Computed values

Sb_Ti-doped cubic SrTiO3 (Pm-3m) at 6.25% Ti-site occupancy (1.0×10^21 cm^-3), periodic neutral impurities, r2SCAN lattice of the undoped host, spin-orbit coupling neglected by LAK on r2SCAN geometries (remark: not checked against measurements; forms that distort the whole host were lower) => impurity scattering potential for electrons (rms matrix element times cell volume) at q = 0.80 Å⁻¹ and 0.09 eV from the conduction band edge 39 eV Å³
Bi-doped ZnO (P63mc, 1.39% of Zn sites substituted, 5.9×10²⁰ cm⁻³), periodic neutral impurities, r2SCAN lattice of the undoped host, spin-orbit coupling neglected by LAK on r2SCAN geometries (remark: not checked against measurements) => impurity scattering potential for electrons (rms matrix element times cell volume) at q = 0.40 Å⁻¹ and 0.54 eV from the conduction band edge 160 eV Å³
Re-doped 2H-MoS2 (P63/mmc) with 4.17% of Mo sites substituted (7.7×10²⁰ cm⁻³), bulk layered material, ordered neutral dopants, lattice constants fixed at pristine r2SCAN+rVV10 values, SOC neglected by LAK on r2SCAN+rVV10 geometries (remark: not checked against measurements) => impurity scattering potential for electrons (rms matrix element times cell volume) at q = 1.32 Å⁻¹ and 0.00 eV from the conduction band edge 91 eV Å³
ZnO:Ce (P63mc, [Ce] = 1.2×10²¹ cm⁻³, 2.78% of Zn sites), dopants neutral and periodically arranged, cell fixed at undoped r2SCAN, Wyckoff site symmetry m, no SOC by HSE06 on r2SCAN geometries (remark: not checked against measurements; another form is close in energy, and other methods may prefer it) => impurity scattering potential for electrons (rms matrix element times cell volume) at q = 0.60 Å⁻¹ and 1.05 eV from the conduction band edge 63 eV Å³
rutile GeO2:Sb (P42/mnm) with Sb_Ge on 4.17% of Ge sites, 1.5×10²¹ cm⁻³, periodic neutral impurities, r2SCAN lattice of the undoped host, spin-orbit coupling neglected by TASK on r2SCAN geometries (remark: not checked against measurements) => impurity scattering potential for electrons (rms matrix element times cell volume) at q = 0.73 Å⁻¹ and 1.54 eV from the conduction band edge 120 eV Å³
Cl-doped 2H-WSe2 (P63/mmc) with 2.08% of Se sites substituted (6.7×10²⁰ cm⁻³), bulk layered material, ordered neutral dopants, lattice constants fixed at pristine r2SCAN+rVV10 values, SOC neglected by LAK on r2SCAN+rVV10 geometries (remark: not checked against measurements) => impurity scattering potential for electrons (rms matrix element times cell volume) at q = 0.64 Å⁻¹ and 0.01 eV from the conduction band edge 41 eV Å³
S-doped ZnO (P63mc, 1.39% of O sites substituted, 5.9×10²⁰ cm⁻³), periodic neutral impurities, r2SCAN lattice of the undoped host, spin-orbit coupling neglected by LAK on r2SCAN geometries (remark: not checked against measurements) => impurity scattering potential for electrons (rms matrix element times cell volume) at q = 0.40 Å⁻¹ and 0.54 eV from the conduction band edge 51 eV Å³
Pmc21 MgZnO2 doped with 2.6×10^21 cm^-3 F on O sites (6.25% substitution), ordered alloy, periodic array of neutral dopants, site beside 2 Mg and 2 Zn, at the undoped r2SCAN lattice, site symmetry m, no spin-orbit coupling by r²SCAN (remark: not checked against measurements; another form is close in energy, and other methods may prefer it) => impurity scattering potential for electrons (rms matrix element times cell volume) at q = 0.96 Å⁻¹ and 1.88 eV from the conduction band edge 23 eV Å³
cubic ZnS (F-43m) with Al/(Al+Zn) = 1.56% (4.0×10²⁰ cm⁻³), periodic neutral impurities, r2SCAN lattice of the undoped host, spin-orbit coupling neglected by r²SCAN (remark: not checked against measurements) => impurity scattering potential for electrons (rms matrix element times cell volume) at q = 0.51 Å⁻¹ and 0.81 eV from the conduction band edge 73 eV Å³